CoCrB (I4/mcm), random alloy
functional: DFT (r2SCAN)
mean sizes of spin moments in atomic spheres (Cr): 1.14 μB
mean sizes of spin moments in atomic spheres (Co): 1.12 μB

Al0.933Mn0.067As (F-43m), random alloy
functional: DFT (r2SCAN)
mean sizes of spin moments in atomic spheres (Mn): 3.91 μB

Pb0.875Ni0.125S (Fm-3m), random alloy
functional: r2SCAN+rVV10
mean sizes of spin moments in atomic spheres (Ni): 1.41 μB

WFeB (I4/mcm), random alloy
functional: DFT (r2SCAN)
remark: The cell didn't keep the structure that is given, since the atoms of one kind of site moved 0.18 Å together, so its values are those of a distorted form
mean sizes of spin moments in atomic spheres (Fe): 2.45 μB

Y₂Mo₀.₂₅Ti₁.₇₅O₇ (Fd-3m, No. 227), randomly mixed alloy
functional: r2SCAN+U
mean sizes of spin moments in atomic spheres (Mo): 1.10 μB

Y0.375Gd0.625TiO3 (Pnma), random alloy
functional: r2SCAN+U
mean sizes of spin moments in atomic spheres (Gd): 6.82 μB
mean sizes of spin moments in atomic spheres (Ti): 0.67 μB

LaₓCa₁₋ₓMg₂Ni₉ (x = 0.2) (R-3m, No. 166), randomly mixed alloy
functional: DFT (r2SCAN)
mean sizes of spin moments in atomic spheres (La): 0.07 μB
mean sizes of spin moments in atomic spheres (Ni): 0.48 μB

Ga1.5Ag0.5O3 (C2/m), random alloy
functional: DFT (r2SCAN)
remark: The cell didn't keep the structure that is given, since its atoms moved up to 0.9 Å from their sites, so its values are those of a distorted form
mean sizes of spin moments in atomic spheres (Ag): 0.11 μB

NbₓMo₁₋ₓPt (x = 0.75) (Pmma, No. 51), randomly mixed alloy
functional: DFT (r2SCAN)
mean sizes of spin moments in atomic spheres (Nb): 0.06 μB

NiWₓMo₁₋ₓO₄ (x = 0.5) (P2/c, No. 13), randomly mixed alloy
functional: r2SCAN+U
mean sizes of spin moments in atomic spheres (Ni): 1.69 μB

Ti0.5Al1.5O3 (P-1), random alloy
functional: r2SCAN+U
mean sizes of spin moments in atomic spheres (Ti): 0.65 μB

Sr₂V₀.₇₅Sn₀.₂₅O₄ (I4/mmm, No. 139), randomly mixed alloy
functional: r2SCAN+U
mean sizes of spin moments in atomic spheres (V): 0.78 μB

V0.5Cr0.5 (Im-3m), random alloy
functional: DFT (r2SCAN)
mean sizes of spin moments in atomic spheres (V): 0.69 μB
mean sizes of spin moments in atomic spheres (Cr): 1.85 μB

CaFe0.25Mg0.75Si2O6 (C2/c), random alloy
functional: r2SCAN+U
mean sizes of spin moments in atomic spheres (Fe): 3.46 μB

LuVₓNi₁₋ₓO₃ (x = 0.25) (Pnma, No. 62), randomly mixed alloy
functional: r2SCAN+U
mean sizes of spin moments in atomic spheres (Ni): 1.47 μB
mean sizes of spin moments in atomic spheres (V): 0.10 μB

Cu3V1.5As0.5O8 (P-1), random alloy
functional: DFT (r2SCAN)
mean sizes of spin moments in atomic spheres (Cu): 0.66 μB
mean sizes of spin moments in atomic spheres (O): 0.05 μB

CrNbGaC (P63/mmc), random alloy
functional: DFT (r2SCAN)
mean sizes of spin moments in atomic spheres (Cr): 1.86 μB
mean sizes of spin moments in atomic spheres (Ga): 0.05 μB

ZnₓCu₁₋ₓWO₄ (x = 0.25) (P2/c, No. 13), randomly mixed alloy
functional: DFT (r2SCAN)
remark: The cell didn't keep the structure that is given, since it was strained by 6%, so its values are those of a distorted form
mean sizes of spin moments in atomic spheres (Cu): 0.69 μB

RuₓMn₁₋ₓSi (x = 0.75) (P2₁3, No. 198), randomly mixed alloy
functional: DFT (r2SCAN)
mean sizes of spin moments in atomic spheres (Ru): 0.11 μB
mean sizes of spin moments in atomic spheres (Mn): 2.59 μB

MnₓZn₁₋ₓPd (x = 0.5) (P4/mmm, No. 123), randomly mixed alloy
functional: DFT (r2SCAN)
mean sizes of spin moments in atomic spheres (Mn): 4.11 μB

In₂V₀.₅Ti₀.₅O₅ (Pnma, No. 62), randomly mixed alloy
functional: r2SCAN+U
mean sizes of spin moments in atomic spheres (V): 0.74 μB

FeₓTi₁₋ₓPt₃ (x = 0.25) (Pm-3m, No. 221), randomly mixed alloy
functional: DFT (r2SCAN)
mean sizes of spin moments in atomic spheres (Fe): 3.63 μB
mean sizes of spin moments in atomic spheres (Pt): 0.05 μB

GdTiₓAl₁₋ₓO₃ (x = 0.5) (Pnma, No. 62), randomly mixed alloy
functional: r2SCAN+U
mean sizes of spin moments in atomic spheres (Gd): 6.84 μB
mean sizes of spin moments in atomic spheres (Ti): 0.65 μB

(CoₓRh₁₋ₓ)₂MnSn (x = 0.25) (Fm-3m, No. 225), randomly mixed alloy
functional: DFT (r2SCAN)
mean sizes of spin moments in atomic spheres (Co): 1.49 μB
mean sizes of spin moments in atomic spheres (Rh): 0.39 μB
mean sizes of spin moments in atomic spheres (Mn): 3.86 μB

Gd₂Si₀.₃₇₅Ge₀.₆₂₅O₅ (P2₁/c, No. 14), randomly mixed alloy
functional: DFT (r2SCAN)
mean sizes of spin moments in atomic spheres (Gd): 6.86 μB

NiₓCu₁₋ₓWO₄ (x = 0.25) (P2/c, No. 13), randomly mixed alloy
functional: r2SCAN+U
remark: The cell didn't keep the structure that is given, since it was strained by 5%, so its values are those of a distorted form
mean sizes of spin moments in atomic spheres (Cu): 0.69 μB
mean sizes of spin moments in atomic spheres (Ni): 1.70 μB

YMoₓMn₁₋ₓB₄ (x = 0.5) (Pbam, No. 55), randomly mixed alloy
functional: DFT (r2SCAN)
mean sizes of spin moments in atomic spheres (Mo): 0.13 μB
mean sizes of spin moments in atomic spheres (Mn): 2.24 μB

Ta₂V₀.₅Mg₀.₅O₆ (P4₂/mnm, No. 136), randomly mixed alloy
functional: r2SCAN+U
mean sizes of spin moments in atomic spheres (V): 2.13 μB

NiₓCu₁₋ₓWO₄ (x = 0.875) (P2/c, No. 13), randomly mixed alloy
functional: r2SCAN+U
mean sizes of spin moments in atomic spheres (Ni): 1.70 μB
mean sizes of spin moments in atomic spheres (Cu): 0.71 μB

Sr₂V₀.₇₅Ti₀.₂₅O₄ (I4/mmm, No. 139), randomly mixed alloy
functional: r2SCAN+U
mean sizes of spin moments in atomic spheres (V): 0.77 μB

NiₓMg₁₋ₓTa₂O₆ (x = 0.75) (P4₂/mnm, No. 136), randomly mixed alloy
functional: r2SCAN+U
mean sizes of spin moments in atomic spheres (Ni): 1.71 μB

MgₓNi₁₋ₓS (x = 0.938) (Fm-3m, No. 225), randomly mixed alloy
functional: DFT (r2SCAN)
mean sizes of spin moments in atomic spheres (Ni): 1.50 μB